Computed values

Formula & Space group & Case & Method & Remark & Result \\
\hline
hydrogen interstitial in low-density a-InGaZnO4 with a density of 5.53 g cm⁻³ & - & 0 charge state, H–Zn bond lengths 1.73 Å and 1.76 Å, shortest H···O distance 2.38 Å & DFT (r2SCAN) & a learned potential made the glass & Bader charge of H -0.25 e \\
H_O (one H on an O site) in amorphous In-Ga-Zn oxide with In:Ga:Zn = 1:4:1 & - & charge state 0, H bonded to Ga (1.60 Å) and In (2.06 Å), closest O 2.66 Å away from H & DFT (r2SCAN) & a learned potential made the glass & Bader charge of H -0.45 e \\
hexagonal Ti2AlN & P6_3/mmc & H_{i} center, minimum-energy hydrogen site excluding zero-point vibrations, neighbors: 1 Al, 3 Ti & DFT (r2SCAN) & - & Bader charge of H -0.95 e; Bader volume of H 6.4 Å³ \\
tetragonal niobium trialuminide & I4/mmm & H bound to the Nb vacancy, H in 4-fold Al coordination & DFT (r2SCAN) & - & Bader charge of H -0.93 e; Bader volume of H 8.8 Å³ \\
an O vacancy holding one H in amorphous In-Ga-Zn oxide (In:Ga:Zn = 5:1:6) & - & charge 0, with H bonded to Zn at 1.75 Å, Zn at 1.87 Å, In at 2.24 Å, and 2.48 Å from the nearest O & DFT (r2SCAN) & a learned potential made the glass & Bader charge of H -0.40 e \\
one additional H atom incorporated in an amorphous Ta2N matrix & - & in one simulation cell, at the highest saddle point of the most favorable long-range diffusion path, 1.82, 1.83 and 1.87 Å from neighboring Ta atoms & DFT (r2SCAN) & a learned potential made the glass & Bader charge of H -0.67 e; rough partial volume of H 2.9 Å³; largest displacement of a host atom (one of Ta) 0.10 Å \\
hexagonal gallium nitride & P6_3mc & interstitial hydrogen atom at an I₂-type stacking fault on (0001), net charge +1 e & DFT (r2SCAN) & - & Bader charge of H (on the lowest site in the fault) 0.24 e; distance from H to its nearest atom (on the lowest site in the fault) 1.009 Å; Bader charge of H (far from the fault) 0.24 e; distance from H to its nearest atom (far from the fault) 1.008 Å \\
an O vacancy holding one H in amorphous In-Ga oxide (In:Ga = 1:5) & - & charge 0, with H bonded to Ga at 1.61 Å, and 2.71 Å from the nearest O & DFT (r2SCAN) & a learned potential made the glass & Bader charge of H -0.47 e \\
trigonal ditungsten carbide & P-31m & H bound to the C vacancy, energetically preferred C site, 6 W in the coordination shell of H & DFT (r2SCAN) & - & Bader charge of H -0.49 e; Bader volume of H 3.4 Å³ \\
V_OH defect (one H inside an O vacancy) in amorphous Ga2O3 & - & 0 charge state, H–Ga bond lengths 1.56 Å and 2.17 Å, shortest H···O distance 2.47 Å & DFT (r2SCAN) & a learned potential made the glass & Bader charge of H -0.47 e \\
cubic ruthenium aluminide & Pm-3m & H bound to the Al vacancy, H with 1 Ru and 1 Al neighbors, one Ru having left its site to become an antisite on the Al sublattice & DFT (r2SCAN) & - & Bader charge of H -0.44 e; Bader volume of H 5.6 Å³ \\
InP & F-43m & cleavage through a sheet of interstitial H in the (110) plane, 4.05 H per nm² or 1 per primitive cell of the plane, neutral cell, cut between atomic planes 2.09 Å apart, with In and P outermost on both sides, with H on the relaxed surface after cleaving & DFT (r2SCAN) & - & Bader charge of H -0.44 e; shortest H-P distance 1.416 Å; height of H above the outermost host atom 0.87 Å; magnetic moment of H 0.00 μB \\
TiC & Fm-3m & H trapped at a vacancy of Ti, H next to 5 Ti, host C displaced off the lattice sites & DFT (r2SCAN) & - & Bader charge of H -0.65 e; Bader volume of H 7.2 Å³ \\
one additional H atom incorporated in an amorphous Ru50Ta50 matrix & - & one cell, ground-state site, nearby Ta at 1.95, 1.97, 1.98 and 2.08 Å & DFT (r2SCAN) & a learned potential made the glass & Bader charge of H -0.68 e; rough partial volume of H 1.9 Å³; largest displacement of a host atom (one of Ta) 0.09 Å \\
interstitial H in amorphous In-Ga-Zn oxide (In:Ga:Zn = 2:1:3) & - & charge 0, with H bonded to Zn at 1.69 Å, Zn at 1.70 Å, and 2.51 Å from the nearest O & DFT (r2SCAN) & a learned potential made the glass & Bader charge of H -0.32 e \\
O vacancy capturing one H in amorphous Ga-Zn-O (Ga:Zn = 1:5) & - & charge state 0, H bonded to Ga (1.58 Å) and Zn (1.76 Å), closest O 2.44 Å away from H & DFT (r2SCAN) & a learned potential made the glass & Bader charge of H -0.45 e \\
trigonal diniobium nitride & P-31m & H bound to the Nb vacancy, H with 3 Nb and 1 N neighbors & DFT (r2SCAN) & - & Bader charge of H -0.50 e; Bader volume of H 6.0 Å³ \\
hexagonal aluminum nitride & P6_3mc & cleavage along a (10-10) plane decorated with H interstitials, WZ phase, H coverage of the plane 12.95 nm⁻² = 2 per 1×1 surface cell, cell charge q = 0, interlayer distance at the cut 1.79 Å, both faces Al–N terminated, relaxed H-decorated surface after cleavage & DFT (r2SCAN) & - & Bader charge of H (the lower of its 2 distinct values) -0.74 e; Bader charge of H (the higher of its 2 distinct values) 0.42 e; shortest H-N distance 1.024 Å; height of H above the outermost host atom (the lower of its 2 distinct values) 0.86 Å; height of H above the outermost host atom (the higher of its 2 distinct values) 1.52 Å; shortest H-Al distance 1.592 Å \\
H_O (one H on an O site) in amorphous In-Ga-Zn oxide with In:Ga:Zn = 1:2:1 & - & total charge 0, r(Ga–H) = 1.58 Å, r(H···O) = 2.45 Å to the nearest O & DFT (r2SCAN) & a learned potential made the glass & Bader charge of H -0.42 e \\
O vacancy capturing one H in amorphous Ga-Zn-O (Ga:Zn = 1:2) & - & total charge 0, r(Ga–H) = 1.57 Å, r(H···O) = 2.48 Å to the nearest O & DFT (r2SCAN) & a learned potential made the glass & Bader charge of H -0.42 e \\
H_i in a-In-Zn-O (In:Zn = 1:2) & - & 0 charge state, H–Zn bond lengths 1.66 Å and 1.80 Å, shortest H···O distance 2.38 Å & DFT (r2SCAN) & a learned potential made the glass & Bader charge of H -0.33 e \\
H_O (one H on an O site) in amorphous In-Ga-Zn oxide with In:Ga:Zn = 2:3:1 & - & total charge 0, r(Ga–H) = 1.54 Å, r(H···O) = 2.24 Å to the nearest O & DFT (r2SCAN) & a learned potential made the glass & Bader charge of H -0.41 e \\
O vacancy capturing one H in amorphous In-Ga-O (In:Ga = 1:2) & - & charge state 0, H bonded to Ga (1.67 Å) and In (2.04 Å), closest O 2.48 Å away from H & DFT (r2SCAN) & a learned potential made the glass & Bader charge of H -0.50 e \\
an extra H atom in amorphous WSi2 & - & in one cell, at the highest saddle of the easiest endless path, with nearby atoms W 1.81, W 1.82, W 1.86 Å away & DFT (r2SCAN) & a learned potential made the glass & Bader charge of H -0.46 e; rough partial volume of H 4.3 Å³; largest displacement of a host atom (one of Si) 0.38 Å \\